F2 adsorbate on Si(111) with a complete Si–H termination layer, coverage 0.87 per nm², reacted: split into 2 × F (on Si), 1 F-F bond opened
functional: r2SCAN+rVV10
remark: not checked against measurements
energy change on reactive adsorption of the gas-phase molecule (negative if exothermic): -7.30 eV

MeCHO adsorbed on dried amorphous SiO2, with strained, exposed Si and 1.4 free OH per nm², coverage 0.69 per nm², reacted: its O on 1 Si, 1 of its C on 1 O, inserted into a surface bond, and in the surface 1 Si-O bond opened
functional: rev-vdW-DF2//r2SCAN+rVV10
remark: the same calculation in r2SCAN+rVV10 missed its lab check; one small patch, and a learned potential made the glass; the surface is metastable, as it has a lower form; other products may be lower
energy change on reactive adsorption of the gas-phase molecule (negative if exothermic): -2.14 eV